[LDA] BaTaO₃ (Pm3̄m) (remark: doubtful): density of electronic states g(E) within roughly 0.2 eV on either side of the Fermi level = 0.228 states/eV per atom
[BLYP] WMoCu₅Ir (Amm2): density of electronic states g(E) within roughly 0.2 eV on either side of the Fermi level = 0.640 states/eV per atom
[GGA-PBEsol] AgPO₃ (R3̄c) (remark: doubtful): density of electronic states g(E) within roughly 0.2 eV on either side of the Fermi level = 0.152 states/eV per atom
[LAK] MoGeHf (I4mm): density of electronic states g(E) within roughly 0.2 eV on either side of the Fermi level = 0.305 states/eV per atom, average vF = 3.167 10⁵ m/s
[optB88-vdW] CoCu (P3m1), under biaxial strain of +1.5% in the (0001) plane, other dimensions fixed: density of electronic states g(E) within roughly 0.2 eV on either side of the Fermi level = 0.746 states/eV per atom, degree of spin polarisation around EF = -54.90 %, largest local spin magnetic moment μ_spin = 1.589 μ_B, strain energy = 5.870 meV per atom, mean in-plane normal stress in the tension-positive convention = 5.796 GPa
[revPBE] La₂TiFeO₆ (P4/mmm), in the La₂TiScO₆ lattice: density of electronic states g(E) within roughly 0.2 eV on either side of the Fermi level = 0.363 states/eV per atom, degree of spin polarisation around EF = -40.11 %, largest local spin magnetic moment μ_spin = 3.046 μ_B
[r²SCAN] ZnGeTe₂ (P4/mmm): density of electronic states g(E) within roughly 0.2 eV on either side of the Fermi level = 0.207 states/eV per atom, average vF = 6.280 10⁵ m/s
[GGA-PBEsol] MgLi₂ (Fd3̄m), (001) biaxial strain, ε = +1%: density of electronic states g(E) within roughly 0.2 eV on either side of the Fermi level = 0.531 states/eV per atom, strain energy = 0.476 meV per atom, mean in-plane normal stress in the tension-positive convention = 0.420 GPa
[LDA] ZrTa₂IrSi₄ (Pm): density of electronic states g(E) within roughly 0.2 eV on either side of the Fermi level = 0.490 states/eV per atom
[LDA] AgCuAl (R3m) (remark: doubtful): density of electronic states g(E) within roughly 0.2 eV on either side of the Fermi level = 0.281 states/eV per atom
[LDA (VWN)] In₂BSb₃ (Imm2), under uniaxial strain of +2.4% in the [001] direction: density of electronic states g(E) within roughly 0.2 eV on either side of the Fermi level = 0.083 states/eV per atom
[r²SCAN] MnFe₇ (P2/m): density of electronic states g(E) within roughly 0.2 eV on either side of the Fermi level = 0.791 states/eV per atom, degree of spin polarisation around EF = -54.88 %, largest local spin magnetic moment μ_spin = 3.215 μ_B
[revTPSS] NiAs-type PtSb (P6₃/mmc), (112̄0) biaxial strain, ε = +2%: density of electronic states g(E) within roughly 0.2 eV on either side of the Fermi level = 0.504 states/eV per atom
[r²SCAN] NaSn₂As₂ (R3̄m), under uniaxial strain of +2.4% in the [11̄00] direction: density of electronic states g(E) within roughly 0.2 eV on either side of the Fermi level = 0.235 states/eV per atom
[LDA (VWN)] NbTi₃Si₄ (Pmmm), (001) biaxial strain, ε = +2.4%: density of electronic states g(E) within roughly 0.2 eV on either side of the Fermi level = 0.628 states/eV per atom
[r²SCAN] CdI2-type PtSe₂: density of electronic states g(E) within roughly 0.2 eV on either side of the Fermi level = 0.191 states/eV per atom, average vF = 4.689 10⁵ m/s
[GGA-PBE] Cd₃Al (P6̄m2) (remark: doubtful): density of electronic states g(E) within roughly 0.2 eV on either side of the Fermi level = 0.346 states/eV per atom, average vF = 8.995 10⁵ m/s
[AM05] ThPt₂Si₂ (I4/mmm), in the ThNi₂Si₂ lattice: density of electronic states g(E) within roughly 0.2 eV on either side of the Fermi level = 0.488 states/eV per atom
[revPBE] Ta₂NbWC₄ (R3m): density of electronic states g(E) within roughly 0.2 eV on either side of the Fermi level = 0.344 states/eV per atom
[revPBE] VN (Fm3̄m), in the NbN lattice (remark: doubtful): density of electronic states g(E) within roughly 0.2 eV on either side of the Fermi level = 1.224 states/eV per atom
[GGA-PBE] Co₂Ni₂Cu (R3̄m): density of electronic states g(E) within roughly 0.2 eV on either side of the Fermi level = 1.095 states/eV per atom, degree of spin polarisation around EF = -70.65 %, largest local spin magnetic moment μ_spin = 1.594 μ_B
[GGA-PBE] Li₄NiPdAs₄ (C2/m), (001) biaxial strain, ε = -0.5%: density of electronic states g(E) within roughly 0.2 eV on either side of the Fermi level = 0.192 states/eV per atom
[GGA-PBEsol] CuBi (P6₃/mmc), +3.6% strain along [11̄00], no Poisson relaxation: density of electronic states g(E) within roughly 0.2 eV on either side of the Fermi level = 0.417 states/eV per atom, average vF = 8.476 10⁵ m/s, strain energy = 8.935 meV per atom, longitudinal stress in uniaxial tension (+) or compression (−) = 3.962 GPa
[r²SCAN] SnCd2Se2Te (P3m1), at 6 GPa: density of electronic states g(E) within roughly 0.2 eV on either side of the Fermi level = 0.130 states/eV per atom
[GGA-PBEsol] Li2MnCoP2 (P-4m2), +1% biaxial strain in the (001) plane: density of electronic states g(E) within roughly 0.2 eV on either side of the Fermi level = 0.527 states/eV per atom, strain energy = 1.537 meV per atom, mean in-plane normal stress in the tension-positive convention = 1.878 GPa
[PW91] FeCo₃ (P4/mmm), (100) biaxial strain, ε = +2%: density of electronic states g(E) within roughly 0.2 eV on either side of the Fermi level = 1.073 states/eV per atom, average vF = 3.017 10⁵ m/s, degree of spin polarisation around EF = -68.28 %, largest local spin magnetic moment μ_spin = 2.652 μ_B
[GGA-PBE] TiHfNbN3 (P3m1): density of electronic states g(E) within roughly 0.2 eV on either side of the Fermi level = 0.390 states/eV per atom
[GGA-PBEsol] ZnGeSi₂P₄ (I4̄): density of electronic states g(E) within roughly 0.2 eV on either side of the Fermi level = 0.252 states/eV per atom
[LDA] SnReSe₄ (P3m1), at 1 GPa: density of electronic states g(E) within roughly 0.2 eV on either side of the Fermi level = 0.574 states/eV per atom, degree of spin polarisation around EF = 34.20 %, largest local spin magnetic moment μ_spin = 0.647 μ_B
[LAK] MnFe₄ (I4/mmm): density of electronic states g(E) within roughly 0.2 eV on either side of the Fermi level = 0.626 states/eV per atom, degree of spin polarisation around EF = -54.79 %, largest local spin magnetic moment μ_spin = 3.150 μ_B
[GGA-PBE] CsCuI₃ (P6₃/mmc): density of electronic states g(E) within roughly 0.2 eV on either side of the Fermi level = 0.906 states/eV per atom
[GGA-PBE] Pt3PdGeSi3 (Pm): density of electronic states g(E) within roughly 0.2 eV on either side of the Fermi level = 0.243 states/eV per atom